First-principles data

When the Al-Ga compound AlGa [P4/mmm] is calculated with PBE, the minimum optical phonon frequency ω_min at the Γ point (imaginary modes negative) is 124.7 cm-1. We ran MACE-MPA-0+D3(BJ) (machine-learned potential) on Cd4Zn2SeS5 [P3m1] and found that its modulus of rigidity (Hill average) is 14.63 GPa, its Young's modulus (Voigt–Reuss–Hill average) is 40.51 GPa, its C11 is 82.34 GPa, its C12 is 43.79 GPa, its C13 is 42.08 GPa and its C33 is 106.8 GPa.